| formula | system | method | remark | segregation energy from substitutional solution in the NiAl bulk (negative when the solute is bound) [eV] |
|---|---|---|---|---|
| Ru-for-Ni substitution at the Σ9 (221)[11̄0] STGB of CsCl-type NiAl | solute swapped for a Ni atom 2.7 Å from the plane of the boundary, one per 0.74 nm² of boundary area | r2SCAN meta-GGA | not checked against measurements | 0.34 |